Computed values

* Ba2InSbO6 (space group Fm-3m): HSE06 calculated bandgap 2.71 eV